According to RPBE, Mg substituting for Sc at the Σ5 (210)[001] symmetric tilt grain boundary in L12 Al3Sc (one solute atom per 1.12 nm²) (remark: not checked against measurements) has an energy change on moving the solute from a substitutional site in bulk Al3Sc to the most stable segregation site of -0.46 eV.